Computed values

As measured, unstrained CuAlSe2 (I-42d) has a band gap of 2.72 eV (298 K, direct). At the TASK level, chalcopyrite CuAlSe₂ (under uniaxial strain of +0.75% in the [110] direction) shows a theoretical band gap of 2.22 eV.